DFT results

We ran transition-state theory on rev-vdW-DF2//r²SCAN+rVV10 on the reaction [C4H9S]* + AlH3(NMe3) → H* + [C4H9S]AlH2(NMe3) (AlH3(NMe3) = trihydrido(trimethylamine)aluminium) at a full inhibitor layer of butanethiol (bound by BuSH → C4H9S* + ½ H2; 5.6 per nm²), less one molecule per cell, on bare TiN(100) (1.78 nm² cell, gas at 10 Pa) (remark: not checked against measurements; from a constrained structure, not a true saddle; the products lie above the transition state; the reference layer relaxed to a lower form; the top may be a constrained point on the way into the layer; with estimated vibrations) and found that its log10 of the reaction probability per collision (250 °C) is -8.0.
We ran transition-state theory on optB88-vdW//r²SCAN+rVV10 on the reaction WCl5 → WCl* + Cl* + Cl* + Cl* + Cl* on clean molybdenum (110) surface (in-plane cell area 1.12 nm², pressure of the gas 10 Pa) (remark: r2SCAN+rVV10 missed its lab check on sticking probabilities; an upper limit; no saddle was found) and found that its log10 of the reaction probability per collision (250 °C) is 0.0.